Relaxed structures from a DFT study of the reaction CH3* + H* → CH4(g) (recombinative desorption) at two neighbouring top atoms (C-CH3 and C-H) on otherwise H-covered diamond(111)

They can include metastable forms, forms that only their symmetry keeps from distorting, and reference structures, such as a clean host or a free molecule. Many lattices were held, and may come from another functional. Learned potentials proposed many of the starting structures, and made any amorphous part.

A slab (97 C and 34 H atoms), relaxed in r2SCAN+rVV10 with the first 48 atoms held:
131
Lattice="10.0618 0 0 -5.0309 8.7138 0 0 0 22.5" pbc="T T F"
H 1.258 0.726 6
H 3.773 0.726 6
H 6.289 0.726 6
H 8.804 0.726 6
H 0 2.905 6
H 2.515 2.905 6
H 5.031 2.905 6
H 7.546 2.905 6
H -1.258 5.083 6
H 1.258 5.083 6
H 3.773 5.083 6
H 6.289 5.083 6
H -2.515 7.261 6
H 0 7.261 6
H 2.515 7.261 6
H 5.031 7.261 6
C 1.258 0.726 7.08
C 3.773 0.726 7.08
C 6.289 0.726 7.08
C 8.804 0.726 7.08
C 0 2.905 7.08
C 2.515 2.905 7.08
C 5.031 2.905 7.08
C 7.546 2.905 7.08
C -1.258 5.083 7.08
C 1.258 5.083 7.08
C 3.773 5.083 7.08
C 6.289 5.083 7.08
C -2.515 7.261 7.08
C 0 7.261 7.08
C 2.515 7.261 7.08
C 5.031 7.261 7.08
C 0 0 7.593
C 2.515 0 7.593
C 5.031 0 7.593
C 7.546 0 7.593
C -1.258 2.179 7.593
C 1.258 2.179 7.593
C 3.773 2.179 7.593
C 6.289 2.179 7.593
C -2.515 4.357 7.593
C 0 4.357 7.593
C 2.515 4.357 7.593
C 5.031 4.357 7.593
C -3.773 6.535 7.593
C -1.258 6.535 7.593
C 1.258 6.535 7.593
C 3.773 6.535 7.593
C 0 0 9.133
C 2.516 0.002 9.136
C 5.031 0 9.133
C 7.546 0 9.133
C -1.258 2.178 9.133
C 1.259 2.179 9.139
C 3.772 2.179 9.139
C 6.289 2.179 9.133
C -2.515 4.357 9.131
C 0.001 4.356 9.136
C 2.515 4.356 9.139
C 5.03 4.356 9.136
C -3.773 6.536 9.13
C -1.258 6.535 9.131
C 1.258 6.535 9.133
C 3.773 6.535 9.133
C 0 1.452 9.647
C 5.031 1.452 9.647
C 7.546 1.452 9.646
C -1.258 3.631 9.643
C 6.289 3.631 9.644
C -2.515 5.809 9.643
C -0.001 5.81 9.644
C 2.515 5.809 9.647
C 5.032 5.81 9.643
C -3.773 7.987 9.643
C -1.258 7.987 9.643
C 1.258 7.988 9.645
C 3.773 7.988 9.645
C 2.516 1.456 9.658
C 1.261 3.629 9.658
C 3.77 3.629 9.658
C -0.002 1.451 11.195
C 2.516 1.451 11.217
C 5.033 1.451 11.195
C 7.547 1.452 11.194
C -1.26 3.632 11.187
C 1.257 3.631 11.216
C 3.774 3.632 11.216
C 6.291 3.632 11.188
C -2.515 5.809 11.191
C -0.002 5.811 11.188
C 2.516 5.812 11.194
C 5.033 5.811 11.186
C -3.773 7.985 11.188
C -1.257 7.985 11.187
C 1.258 7.988 11.194
C 3.773 7.988 11.193
C 1.254 0.717 11.684
C 3.778 0.716 11.683
C 6.29 0.726 11.682
C 8.803 0.726 11.682
C -0.011 2.906 11.682
C 5.041 2.906 11.684
C 7.547 2.906 11.678
C -1.258 5.083 11.677
C 1.252 5.091 11.683
C 3.78 5.092 11.682
C 6.289 5.084 11.677
C -2.515 7.261 11.677
C -0.001 7.261 11.678
C 2.516 7.263 11.681
C 5.032 7.261 11.677
C 2.516 2.905 11.758
H 1.237 0.682 12.786
H 3.798 0.675 12.784
H 6.29 0.726 12.789
H 8.803 0.725 12.789
H -0.057 2.911 12.783
H 5.081 2.909 12.785
H 7.548 2.91 12.785
H -1.256 5.082 12.784
H 1.23 5.124 12.785
H 3.805 5.13 12.783
H 6.287 5.083 12.784
H -2.515 7.262 12.784
H -0.005 7.26 12.785
H 2.516 7.263 12.788
H 5.036 7.258 12.784
C 2.516 2.907 13.305
H 3.342 2.332 13.717
H 1.604 2.479 13.718
H 2.604 3.912 13.715

A slab (97 C and 34 H atoms), relaxed in r2SCAN+rVV10 with the first 48 atoms held:
131
Lattice="10.0618 0 0 -5.0309 8.7138 0 0 0 22.5" pbc="T T F"
H 1.258 0.726 6
H 3.773 0.726 6
H 6.289 0.726 6
H 8.804 0.726 6
H 0 2.905 6
H 2.515 2.905 6
H 5.031 2.905 6
H 7.546 2.905 6
H -1.258 5.083 6
H 1.258 5.083 6
H 3.773 5.083 6
H 6.289 5.083 6
H -2.515 7.261 6
H 0 7.261 6
H 2.515 7.261 6
H 5.031 7.261 6
C 1.258 0.726 7.08
C 3.773 0.726 7.08
C 6.289 0.726 7.08
C 8.804 0.726 7.08
C 0 2.905 7.08
C 2.515 2.905 7.08
C 5.031 2.905 7.08
C 7.546 2.905 7.08
C -1.258 5.083 7.08
C 1.258 5.083 7.08
C 3.773 5.083 7.08
C 6.289 5.083 7.08
C -2.515 7.261 7.08
C 0 7.261 7.08
C 2.515 7.261 7.08
C 5.031 7.261 7.08
C 0 0 7.593
C 2.515 0 7.593
C 5.031 0 7.593
C 7.546 0 7.593
C -1.258 2.179 7.593
C 1.258 2.179 7.593
C 3.773 2.179 7.593
C 6.289 2.179 7.593
C -2.515 4.357 7.593
C 0 4.357 7.593
C 2.515 4.357 7.593
C 5.031 4.357 7.593
C -3.773 6.535 7.593
C -1.258 6.535 7.593
C 1.258 6.535 7.593
C 3.773 6.535 7.593
C 5.03 0.001 9.137
C 7.547 0 9.135
C 1.251 2.182 9.144
C 3.773 2.183 9.146
C 6.288 2.178 9.137
C 8.801 2.179 9.132
C -2.514 4.356 9.135
C -0.001 4.359 9.132
C 2.517 4.357 9.133
C 5.035 4.358 9.131
C -3.772 6.531 9.131
C -1.258 6.536 9.136
C 1.258 6.535 9.134
C 3.774 6.535 9.134
C -5.03 8.713 9.133
C -2.519 8.712 9.146
C -0.007 1.453 9.639
C 2.501 1.461 9.629
C 7.546 1.451 9.648
C -1.256 3.63 9.648
C 1.254 3.637 9.639
C 3.781 3.635 9.636
C 6.291 3.63 9.648
C -2.514 5.808 9.648
C 0.001 5.81 9.648
C 2.517 5.809 9.648
C 5.032 5.808 9.647
C -3.773 7.979 9.636
C 1.259 7.987 9.649
C 3.774 7.987 9.648
C 5.03 1.451 9.655
C -1.257 7.989 9.655
C 0.015 1.443 11.205
C 5.032 1.451 11.205
C 7.552 1.45 11.196
C -1.249 3.626 11.196
C 1.273 3.622 11.205
C 3.774 3.622 11.202
C 6.292 3.629 11.196
C -2.512 5.807 11.196
C 0.005 5.805 11.196
C 2.519 5.807 11.196
C 5.034 5.808 11.195
C -3.766 7.992 11.201
C -1.256 7.987 11.205
C 1.261 7.986 11.197
C 3.777 7.986 11.196
C 2.501 1.46 11.345
C 1.264 0.713 11.582
C 2.53 2.905 11.577
C 3.788 0.717 11.724
C 6.294 0.724 11.686
C 8.81 0.721 11.688
C 0.01 2.899 11.693
C 5.036 2.902 11.689
C 7.552 2.903 11.684
C -1.253 5.079 11.684
C 1.265 5.081 11.688
C 3.775 5.082 11.686
C 6.292 5.081 11.684
C -2.511 7.259 11.689
C 0.005 7.257 11.686
C 2.519 7.26 11.684
C 5.033 7.261 11.686
H 3.836 0.69 12.825
H 6.298 0.723 12.792
H 8.812 0.72 12.792
H 0.003 2.904 12.794
H 5.031 2.907 12.793
H 7.553 2.902 12.79
H -1.253 5.079 12.79
H 1.266 5.081 12.792
H 3.774 5.08 12.79
H 6.291 5.082 12.79
H -2.519 7.262 12.793
H 0.008 7.254 12.792
H 2.52 7.259 12.79
H 5.036 7.265 12.79
H 1.674 1.501 13.859
C 1.714 1.792 14.917
H 2.043 2.826 15.013
H 2.411 1.14 15.446
H 0.721 1.682 15.355

A slab (97 C and 34 H atoms, net moment 2 μB), relaxed in r2SCAN+rVV10 with the first 48 atoms held:
131
Lattice="10.0618 0 0 -5.0309 8.7138 0 0 0 22.5" pbc="T T F"
H 1.258 0.726 6
H 3.773 0.726 6
H 6.289 0.726 6
H 8.804 0.726 6
H 0 2.905 6
H 2.515 2.905 6
H 5.031 2.905 6
H 7.546 2.905 6
H -1.258 5.083 6
H 1.258 5.083 6
H 3.773 5.083 6
H 6.289 5.083 6
H -2.515 7.261 6
H 0 7.261 6
H 2.515 7.261 6
H 5.031 7.261 6
C 1.258 0.726 7.08
C 3.773 0.726 7.08
C 6.289 0.726 7.08
C 8.804 0.726 7.08
C 0 2.905 7.08
C 2.515 2.905 7.08
C 5.031 2.905 7.08
C 7.546 2.905 7.08
C -1.258 5.083 7.08
C 1.258 5.083 7.08
C 3.773 5.083 7.08
C 6.289 5.083 7.08
C -2.515 7.261 7.08
C 0 7.261 7.08
C 2.515 7.261 7.08
C 5.031 7.261 7.08
C 0 0 7.593
C 2.515 0 7.593
C 5.031 0 7.593
C 7.546 0 7.593
C -1.258 2.179 7.593
C 1.258 2.179 7.593
C 3.773 2.179 7.593
C 6.289 2.179 7.593
C -2.515 4.357 7.593
C 0 4.357 7.593
C 2.515 4.357 7.593
C 5.031 4.357 7.593
C -3.773 6.535 7.593
C -1.258 6.535 7.593
C 1.258 6.535 7.593
C 3.773 6.535 7.593
C 0 0 9.135
C 5.031 0 9.135
C 7.546 0 9.135
C -1.259 2.179 9.134
C 1.257 2.179 9.135
C 3.775 2.179 9.134
C 6.289 2.178 9.135
C -2.515 4.357 9.136
C -0.001 4.358 9.134
C 2.515 4.357 9.135
C 5.032 4.358 9.135
C -3.773 6.534 9.134
C -1.258 6.535 9.135
C 1.258 6.535 9.135
C 3.773 6.535 9.135
C -2.515 8.712 9.134
C -0.003 1.454 9.642
C 2.519 1.451 9.632
C 5.031 1.452 9.649
C 7.546 1.452 9.648
C -1.258 3.631 9.649
C 1.255 3.633 9.642
C 3.775 3.632 9.642
C 6.289 3.631 9.649
C -2.515 5.809 9.649
C 0 5.809 9.648
C 2.515 5.81 9.649
C 5.031 5.809 9.649
C -3.773 7.985 9.642
C -1.257 7.988 9.649
C 1.258 7.988 9.648
C 3.773 7.988 9.649
C 0.002 1.451 11.209
C 2.512 1.454 11.224
C 5.03 1.452 11.199
C 7.547 1.452 11.197
C -1.256 3.63 11.198
C 1.26 3.629 11.21
C 3.77 3.628 11.21
C 6.288 3.631 11.198
C -2.516 5.81 11.198
C 0.001 5.809 11.197
C 2.515 5.809 11.198
C 5.031 5.81 11.198
C -3.773 7.992 11.209
C -1.258 7.988 11.198
C 1.258 7.988 11.197
C 3.773 7.988 11.198
C 1.256 0.728 11.589
C 2.513 2.905 11.589
C 3.777 0.724 11.695
C 6.289 0.726 11.685
C 8.803 0.723 11.69
C 0.001 2.904 11.695
C 5.031 2.902 11.69
C 7.547 2.904 11.685
C -1.257 5.083 11.685
C 1.259 5.085 11.69
C 3.771 5.085 11.69
C 6.288 5.083 11.686
C -2.513 7.263 11.69
C 0.001 7.261 11.685
C 2.515 7.262 11.685
C 5.028 7.262 11.69
H 3.785 0.719 12.799
H 6.289 0.725 12.791
H 8.8 0.721 12.795
H -0.001 2.905 12.799
H 5.035 2.899 12.796
H 7.547 2.904 12.792
H -1.257 5.083 12.792
H 1.26 5.089 12.795
H 3.771 5.089 12.795
H 6.288 5.083 12.792
H -2.51 7.261 12.796
H 0.001 7.261 12.791
H 2.515 7.262 12.791
H 5.025 7.261 12.796
H 1.289 0.876 14.322
C 1.305 0.971 15.41
H 1.853 1.872 15.687
H 1.795 0.101 15.848
H 0.284 1.038 15.788

A slab (96 C and 30 H atoms, net moment 2 μB), relaxed in r2SCAN+rVV10 with the first 48 atoms held:
126
Lattice="10.0618 0 0 -5.0309 8.7138 0 0 0 22.5" pbc="T T F"
H 1.258 0.726 6
H 3.773 0.726 6
H 6.289 0.726 6
H 8.804 0.726 6
H 0 2.905 6
H 2.515 2.905 6
H 5.031 2.905 6
H 7.546 2.905 6
H -1.258 5.083 6
H 1.258 5.083 6
H 3.773 5.083 6
H 6.289 5.083 6
H -2.515 7.261 6
H 0 7.261 6
H 2.515 7.261 6
H 5.031 7.261 6
C 1.258 0.726 7.08
C 3.773 0.726 7.08
C 6.289 0.726 7.08
C 8.804 0.726 7.08
C 0 2.905 7.08
C 2.515 2.905 7.08
C 5.031 2.905 7.08
C 7.546 2.905 7.08
C -1.258 5.083 7.08
C 1.258 5.083 7.08
C 3.773 5.083 7.08
C 6.289 5.083 7.08
C -2.515 7.261 7.08
C 0 7.261 7.08
C 2.515 7.261 7.08
C 5.031 7.261 7.08
C 0 0 7.593
C 2.515 0 7.593
C 5.031 0 7.593
C 7.546 0 7.593
C -1.258 2.179 7.593
C 1.258 2.179 7.593
C 3.773 2.179 7.593
C 6.289 2.179 7.593
C -2.515 4.357 7.593
C 0 4.357 7.593
C 2.515 4.357 7.593
C 5.031 4.357 7.593
C -3.773 6.535 7.593
C -1.258 6.535 7.593
C 1.258 6.535 7.593
C 3.773 6.535 7.593
C 0 0 9.135
C 5.031 0 9.135
C 7.546 0 9.135
C -1.259 2.179 9.134
C 1.257 2.179 9.135
C 3.775 2.179 9.134
C 6.289 2.178 9.135
C -2.516 4.357 9.135
C -0.001 4.358 9.134
C 2.515 4.357 9.135
C 5.032 4.358 9.134
C -3.773 6.534 9.134
C -1.258 6.535 9.135
C 1.258 6.535 9.135
C 3.773 6.535 9.135
C -2.515 8.712 9.134
C -0.003 1.454 9.642
C 2.518 1.451 9.633
C 5.031 1.452 9.649
C 7.546 1.452 9.648
C -1.258 3.631 9.649
C 1.255 3.633 9.642
C 3.776 3.632 9.642
C 6.289 3.631 9.649
C -2.515 5.809 9.649
C 0 5.809 9.648
C 2.516 5.81 9.649
C 5.031 5.809 9.649
C -3.773 7.985 9.642
C -1.257 7.987 9.649
C 1.258 7.988 9.648
C 3.773 7.988 9.649
C 0.002 1.451 11.21
C 2.512 1.454 11.225
C 5.03 1.452 11.198
C 7.547 1.452 11.197
C -1.256 3.63 11.198
C 1.26 3.629 11.21
C 3.77 3.628 11.21
C 6.288 3.631 11.197
C -2.516 5.81 11.197
C 0.001 5.809 11.197
C 2.515 5.809 11.198
C 5.031 5.809 11.198
C -3.773 7.992 11.21
C -1.258 7.988 11.198
C 1.258 7.987 11.196
C 3.773 7.988 11.198
C 1.256 0.728 11.591
C 2.513 2.905 11.59
C 3.777 0.724 11.695
C 6.289 0.726 11.685
C 8.803 0.723 11.69
C 0.001 2.904 11.695
C 5.032 2.902 11.69
C 7.547 2.904 11.685
C -1.257 5.083 11.685
C 1.259 5.085 11.69
C 3.771 5.085 11.69
C 6.288 5.083 11.686
C -2.513 7.262 11.69
C 0.001 7.261 11.685
C 2.515 7.262 11.685
C 5.028 7.262 11.69
H 3.786 0.719 12.799
H 6.289 0.725 12.791
H 8.799 0.721 12.795
H -0.001 2.905 12.799
H 5.035 2.899 12.795
H 7.547 2.904 12.792
H -1.257 5.083 12.792
H 1.26 5.089 12.795
H 3.771 5.089 12.795
H 6.288 5.083 12.792
H -2.509 7.261 12.795
H 0.001 7.261 12.791
H 2.515 7.262 12.791
H 5.025 7.26 12.795
